First-principles data

Within r2SCAN shifted to the HSE06 gap, Rb2NaNpF6 (space group P-1, #2) is found to have a computed absorption onset relative to the band gap of 1.73 eV, an optical absorption edge at 10 μm⁻¹ (direct transitions only) of 4.77 eV, an absorption coefficient at 589 nm from direct transitions of 0.00 per μm and a maximum theoretical PV efficiency for a 0.5-micrometer-thick absorber (direct absorption only) of 0.9 %. Within r2SCAN+rVV10 shifted to the HSE06 gap, YCl2 (space group R3m, #160) is found to have a computed absorption onset relative to the band gap of 1.05 eV, an optical absorption edge at 10 μm⁻¹ (direct transitions only) of 2.23 eV, an absorption coefficient at 589 nm from direct transitions of 5.9 per μm and a maximum theoretical PV efficiency for a 0.5-micrometer-thick absorber (direct absorption only) of 7.8 %. Within r2SCAN shifted to the HSE06 gap, Rb4KCu3F12 (space group I4/mmm, #139) is found to have a computed absorption onset relative to the band gap of 0.00 eV, an optical absorption edge at 10 μm⁻¹ (direct transitions only) of 1.98 eV and a maximum theoretical PV efficiency for a 0.5-micrometer-thick absorber (direct absorption only) of 23.9 %. Within r2SCAN+rVV10 shifted to the HSE06 gap, Tl3DyY2Se6 (space group C2/m, #12) (remark: 4f levels left out) is found to have a computed absorption onset relative to the band gap of 1.17 eV, an optical absorption edge at 10 μm⁻¹ (direct transitions only) of 3.44 eV, an absorption coefficient at 589 nm from direct transitions of 0.00 per μm and a maximum theoretical PV efficiency for a 0.5-micrometer-thick absorber (direct absorption only) of 3.4 %. Sr2LaIrO6 (space group C2/m, #12) was studied in r2SCAN shifted to the HSE06 gap, where its computed absorption onset relative to the band gap equals 0.17 eV, its optical absorption edge at 10 μm⁻¹ (direct transitions only) equals 2.44 eV, its absorption coefficient at 589 nm from direct transitions equals 3.1 per μm and its maximum theoretical PV efficiency for a 0.5-micrometer-thick absorber (direct absorption only) equals 23.5 %. Within r2SCAN+rVV10 shifted to the HSE06 gap, CsAgPtBr6 (space group P312, #149) is found to have a computed absorption onset relative to the band gap of 0.07 eV, an optical absorption edge at 10 μm⁻¹ (direct transitions only) of 2.31 eV, an absorption coefficient at 589 nm from direct transitions of 0.00 per μm and a maximum theoretical PV efficiency for a 0.5-micrometer-thick absorber (direct absorption only) of 11.2 %. BaCoCm2S5 (space group I4/mcm, #140) was studied in r2SCAN shifted to the HSE06 gap, where its computed absorption onset relative to the band gap equals 0.33 eV, its optical absorption edge at 10 μm⁻¹ (direct transitions only) equals 2.49 eV, its absorption coefficient at 589 nm from direct transitions equals 0.024 per μm and its maximum theoretical PV efficiency for a 0.5-micrometer-thick absorber (direct absorption only) equals 14.7 %. Within r2SCAN+U shifted to the HSE06 gap, Sr2MnO4 (space group P21/c) is found to have a computed absorption onset relative to the band gap of 0.04 eV, an optical absorption edge at 10 μm⁻¹ (direct transitions only) of 3.04 eV, an absorption coefficient at 589 nm from direct transitions of 0.00 per μm and a maximum theoretical PV efficiency for a 0.5-micrometer-thick absorber (direct absorption only) of 10.3 %. CsTaPS6 (space group P2_1/c, #14) was studied in r2SCAN+rVV10 shifted to the HSE06 gap, where its computed absorption onset relative to the band gap equals 0.10 eV, its optical absorption edge at 10 μm⁻¹ (direct transitions only) equals 2.80 eV, its absorption coefficient at 589 nm from direct transitions equals 0.00 per μm and its maximum theoretical PV efficiency for a 0.5-micrometer-thick absorber (direct absorption only) equals 9.7 %. Within r2SCAN+rVV10 shifted to the HSE06 gap, Ba4RhNBr2 (space group P2/m, #10) is found to have a computed absorption onset relative to the band gap of 0.61 eV, an optical absorption edge at 10 μm⁻¹ (direct transitions only) of 1.66 eV, an absorption coefficient at 589 nm from direct transitions of 17 per μm and a maximum theoretical PV efficiency for a 0.5-micrometer-thick absorber (direct absorption only) of 13.5 %. Nb2Se9 (space group C2/c) was studied in r2SCAN+rVV10 shifted to the HSE06 gap, where its computed absorption onset relative to the band gap equals 0.09 eV, its optical absorption edge at 10 μm⁻¹ (direct transitions only) equals 2.22 eV, its absorption coefficient at 589 nm from direct transitions equals 6.9 per μm and its maximum theoretical PV efficiency for a 0.5-micrometer-thick absorber (direct absorption only) equals 29.1 %. Within r2SCAN shifted to the HSE06 gap, K2BaPb3O8 (space group R3m, #160) is found to have a computed absorption onset relative to the band gap of 0.19 eV, an optical absorption edge at 10 μm⁻¹ (direct transitions only) of 3.34 eV, an absorption coefficient at 589 nm from direct transitions of 0.00 per μm and a maximum theoretical PV efficiency for a 0.5-micrometer-thick absorber (direct absorption only) of 14.0 %. Within r2SCAN shifted to the HSE06 gap, Ba2HTeO6 (space group P1) is found to have a computed absorption onset relative to the band gap of 0.12 eV, an optical absorption edge at 10 μm⁻¹ (direct transitions only) of 3.35 eV, an absorption coefficient at 589 nm from direct transitions of 0.00 per μm and a maximum theoretical PV efficiency for a 0.5-micrometer-thick absorber (direct absorption only) of 9.4 %. Within r2SCAN+rVV10 shifted to the HSE06 gap, BiAuSnTe3 (space group P2_1/m, #11) is found to have a computed absorption onset relative to the band gap of 0.33 eV, an optical absorption edge at 10 μm⁻¹ (direct transitions only) of 1.45 eV, an absorption coefficient at 589 nm from direct transitions of 81 per μm and a maximum theoretical PV efficiency for a 0.5-micrometer-thick absorber (direct absorption only) of 21.4 %. Within r2SCAN shifted to the HSE06 gap, NaBiO2 (space group C2/c) is found to have a computed absorption onset relative to the band gap of 0.70 eV, an optical absorption edge at 10 μm⁻¹ (direct transitions only) of 3.62 eV, an absorption coefficient at 589 nm from direct transitions of 0.075 per μm and a maximum theoretical PV efficiency for a 0.5-micrometer-thick absorber (direct absorption only) of 9.6 %. Within r2SCAN+rVV10 shifted to the HSE06 gap, C13H8CuN7S (space group P21/m) is found to have a computed absorption onset relative to the band gap of 0.08 eV, an optical absorption edge at 10 μm⁻¹ (direct transitions only) of 1.63 eV, an absorption coefficient at 589 nm from direct transitions of 16 per μm and a maximum theoretical PV efficiency for a 0.5-micrometer-thick absorber (direct absorption only) of 31.1 %. Cs2Sr2IrO6 (space group C2/m, #12) was studied in r2SCAN shifted to the HSE06 gap, where its computed absorption onset relative to the band gap equals 0.10 eV, its optical absorption edge at 10 μm⁻¹ (direct transitions only) equals 2.53 eV, its absorption coefficient at 589 nm from direct transitions equals 0.00 per μm and its maximum theoretical PV efficiency for a 0.5-micrometer-thick absorber (direct absorption only) equals 9.8 %. Within r2SCAN shifted to the HSE06 gap, KLiU2S4 (space group Cmcm, #63) is found to have a computed absorption onset relative to the band gap of 0.00 eV, an optical absorption edge at 10 μm⁻¹ (direct transitions only) of 1.19 eV, an absorption coefficient at 589 nm from direct transitions of 18 per μm and a maximum theoretical PV efficiency for a 0.5-micrometer-thick absorber (direct absorption only) of 22.9 %. Within r2SCAN+rVV10 shifted to the HSE06 gap, CuSnSbSe3 (space group P2_1/m, #11) is found to have a computed absorption onset relative to the band gap of 0.16 eV, an optical absorption edge at 10 μm⁻¹ (direct transitions only) of 1.25 eV, an absorption coefficient at 589 nm from direct transitions of 76 per μm and a maximum theoretical PV efficiency for a 0.5-micrometer-thick absorber (direct absorption only) of 20.1 %. Within r2SCAN+rVV10 shifted to the HSE06 gap, Sr3Bi2Te2S4 (space group R-3m) is found to have a computed absorption onset relative to the band gap of 0.36 eV, an optical absorption edge at 10 μm⁻¹ (direct transitions only) of 2.33 eV, an absorption coefficient at 589 nm from direct transitions of 2.2 per μm and a maximum theoretical PV efficiency for a 0.5-micrometer-thick absorber (direct absorption only) of 22.1 %. Within r2SCAN+U shifted to the HSE06 gap, Rb2UI5Cl (space group I4mm, #107) is found to have a computed absorption onset relative to the band gap of 0.09 eV, an optical absorption edge at 10 μm⁻¹ (direct transitions only) of 4.35 eV, an absorption coefficient at 589 nm from direct transitions of 0.00 per μm and a maximum theoretical PV efficiency for a 0.5-micrometer-thick absorber (direct absorption only) of 6.8 %. BiCO3 (space group R-3m) was studied in r2SCAN shifted to the HSE06 gap + spin-orbit coupling, where its computed absorption onset relative to the band gap equals 0.20 eV, its optical absorption edge at 10 μm⁻¹ (direct transitions only) equals 2.60 eV, its absorption coefficient at 589 nm from direct transitions equals 0.00 per μm and its maximum theoretical PV efficiency for a 0.5-micrometer-thick absorber (direct absorption only) equals 15.4 %. Li4TmY3Te8 (space group R-3m) was studied in r2SCAN+rVV10 shifted to the HSE06 gap (remark: 4f levels left out), where its computed absorption onset relative to the band gap equals 1.21 eV, its optical absorption edge at 10 μm⁻¹ (direct transitions only) equals 2.91 eV, its absorption coefficient at 589 nm from direct transitions equals 0.020 per μm and its maximum theoretical PV efficiency for a 0.5-micrometer-thick absorber (direct absorption only) equals 4.2 %. RbSm2CuSe4 (space group Cmcm, #63) was studied in r2SCAN+rVV10 shifted to the HSE06 gap (remark: 4f levels left out), where its computed absorption onset relative to the band gap equals 0.35 eV, its optical absorption edge at 10 μm⁻¹ (direct transitions only) equals 3.23 eV, its absorption coefficient at 589 nm from direct transitions equals 1.2 per μm and its maximum theoretical PV efficiency for a 0.5-micrometer-thick absorber (direct absorption only) equals 14.7 %. Within r2SCAN+rVV10 shifted to the HSE06 gap, Sr3As2 (space group I-42d, #122) is found to have a computed absorption onset relative to the band gap of 0.06 eV, an optical absorption edge at 10 μm⁻¹ (direct transitions only) of 2.44 eV, an absorption coefficient at 589 nm from direct transitions of 5.0 per μm and a maximum theoretical PV efficiency for a 0.5-micrometer-thick absorber (direct absorption only) of 13.2 %. KCuRhBr6 (space group C2, #5) was studied in r2SCAN+rVV10 shifted to the HSE06 gap, where its computed absorption onset relative to the band gap equals 0.07 eV, its optical absorption edge at 10 μm⁻¹ (direct transitions only) equals 2.89 eV, its absorption coefficient at 589 nm from direct transitions equals 0.38 per μm and its maximum theoretical PV efficiency for a 0.5-micrometer-thick absorber (direct absorption only) equals 23.4 %. Within r2SCAN+rVV10 shifted to the HSE06 gap, Cs5TcO4F2 (space group Amm2) is found to have a computed absorption onset relative to the band gap of 0.44 eV, an optical absorption edge at 10 μm⁻¹ (direct transitions only) of 5.92 eV, an absorption coefficient at 589 nm from direct transitions of 0.00 per μm and a maximum theoretical PV efficiency for a 0.5-micrometer-thick absorber (direct absorption only) of 6.4 %. Tl3LaNd2Te6 (space group C2/m, #12) was studied in r2SCAN+rVV10 shifted to the HSE06 gap (remark: 4f levels left out), where its computed absorption onset relative to the band gap equals 1.25 eV, its optical absorption edge at 10 μm⁻¹ (direct transitions only) equals 2.87 eV, its absorption coefficient at 589 nm from direct transitions equals 0.018 per μm and its maximum theoretical PV efficiency for a 0.5-micrometer-thick absorber (direct absorption only) equals 6.0 %. CsGaAsH (space group P3m1, #156) was studied in r2SCAN+rVV10 shifted to the HSE06 gap, where its computed absorption onset relative to the band gap equals 0.01 eV, its optical absorption edge at 10 μm⁻¹ (direct transitions only) equals 2.14 eV, its absorption coefficient at 589 nm from direct transitions equals 8.5 per μm and its maximum theoretical PV efficiency for a 0.5-micrometer-thick absorber (direct absorption only) equals 27.7 %. GeTe2 (space group I-42d, #122) was studied in r2SCAN shifted to the HSE06 gap + spin-orbit coupling, where its computed absorption onset relative to the band gap equals 0.91 eV, its optical absorption edge at 10 μm⁻¹ (direct transitions only) equals 1.71 eV, its absorption coefficient at 589 nm from direct transitions equals 32 per μm and its maximum theoretical PV efficiency for a 0.5-micrometer-thick absorber (direct absorption only) equals 9.0 %. Within r2SCAN+rVV10 shifted to the HSE06 gap, Na3PuSb2Te6 (space group C2/m, #12) is found to have a computed absorption onset relative to the band gap of 0.10 eV, an optical absorption edge at 10 μm⁻¹ (direct transitions only) of 2.61 eV, an absorption coefficient at 589 nm from direct transitions of 2.9 per μm and a maximum theoretical PV efficiency for a 0.5-micrometer-thick absorber (direct absorption only) of 23.6 %. Within r2SCAN+rVV10 shifted to the HSE06 gap, BaDy2Se4 (space group Pnma, #62) (remark: 4f levels left out) is found to have a computed absorption onset relative to the band gap of 0.79 eV, an optical absorption edge at 10 μm⁻¹ (direct transitions only) of 3.52 eV, an absorption coefficient at 589 nm from direct transitions of 0.00 per μm and a maximum theoretical PV efficiency for a 0.5-micrometer-thick absorber (direct absorption only) of 6.3 %.